Simulation summary

TaWMo in I4mm, (110) surface plane, 9.0 Å film by GGA-PBE (remark: doubtful: it includes the strain energy of another functional's geometry) → E_surf 3.1 J/m2
Pd6GeSi2 in P-62m, (10-10) surface, 17.0 Å film by GGA-PBEsol → electronic DOS in a window of about ±0.2 eV centered on the Fermi energy 0.229 states/eV per atom